First-principles data

Nb3MoRu4 (Pmmm), at 20 GPa | r²SCAN | electronic density of states near the Fermi level (within about 0.2 eV): 1.165 states/eV per atom
KGdIr2Se6 (P4/mmm, No. 123) | r²SCAN | electronic density of states near the Fermi level (within about 0.2 eV): 0.689 states/eV per atom | degree of spin polarisation around EF: -3.05 %
Zr3ScN (Pm-3m, No. 221), at 1.5 GPa | SCAN | electronic density of states near the Fermi level (within about 0.2 eV): 0.840 states/eV per atom
SrSnBi2 (I4/mmm, No. 139), +1.6% uniaxial strain along [110] | PBE | electronic density of states near the Fermi level (within about 0.2 eV): 0.606 states/eV per atom | strain energy: 0.904 meV/atom | applied uniaxial stress (σ > 0 for tension): 0.466 GPa
epsilon-Hf3N2, -1% uniaxial strain along [0001] | PBE | electronic density of states near the Fermi level (within about 0.2 eV): 0.308 states/eV per atom | strain energy: 1.440 meV/atom | applied uniaxial stress (σ > 0 for tension): -3.337 GPa
Ta2NbSi6 (C222) | optB86b-vdW | electronic density of states near the Fermi level (within about 0.2 eV): 0.372 states/eV per atom
Nb2Mo2S5Se3, sheet | revPBE | electronic density of states near the Fermi level (within about 0.2 eV): 0.566 states/eV per atom
face-centered cubic Pt | LDA | electronic density of states near the Fermi level (within about 0.2 eV): 1.733 states/eV per atom | average Fermi velocity: 4.460 10⁵ m/s | G_VRH: 65.28 GPa | E_Hill: 183.1 GPa | elastic stiffness c11: 364.8 GPa | elastic stiffness c12: 284.8 GPa; vs experiment: shear modulus 64.2 GPa, Young's modulus 168 GPa (isotropic), C11 347 GPa (fcc), C12 251 GPa (fcc)
WMoGeSi3 (Amm2, No. 38), -2.25% uniaxial strain along [010], other dimensions held | r²SCAN (remark: doubtful) | electronic density of states near the Fermi level (within about 0.2 eV): 0.083 states/eV per atom
MoSiC2 (P3m1, No. 156), +3% biaxial strain in the (10-10) plane, other dimensions held | r²SCAN (remark: doubtful: the average over energy may be far from the value at the Fermi level itself, and can even change the other way) | electronic density of states near the Fermi level (within about 0.2 eV): 0.294 states/eV per atom
La2NiZnSb4 (P-4m2, No. 115), at 4 GPa | PBEsol | electronic density of states near the Fermi level (within about 0.2 eV): 0.305 states/eV per atom
TaWSe4, sheet, on the lattice of TaWS4 | PBEsol | electronic density of states near the Fermi level (within about 0.2 eV): 0.666 states/eV per atom
EuPdCdZn (F-43m, No. 216) | PBEsol | electronic density of states near the Fermi level (within about 0.2 eV): 1.278 states/eV per atom | average Fermi velocity: 2.741 10⁵ m/s | degree of spin polarisation around EF: 56.07 % | largest atomic spin magnetic moment: 6.471 μB
PdNiSi2 (P21/m), -1% biaxial strain in the (001) plane | PBE | electronic density of states near the Fermi level (within about 0.2 eV): 0.341 states/eV per atom | strain energy: 2.122 meV/atom | direction-averaged in-plane stress σip (positive for tension): -2.478 GPa
TaNbMoP3 (R3, No. 146), +1.6% biaxial strain in the (10-10) plane | PBEsol | electronic density of states near the Fermi level (within about 0.2 eV): 0.443 states/eV per atom | strain energy: 9.758 meV/atom | direction-averaged in-plane stress σip (positive for tension): 6.646 GPa
NbC (P63/mmc, No. 194) | r²SCAN | electronic density of states near the Fermi level (within about 0.2 eV): 0.436 states/eV per atom | average Fermi velocity: 6.127 10⁵ m/s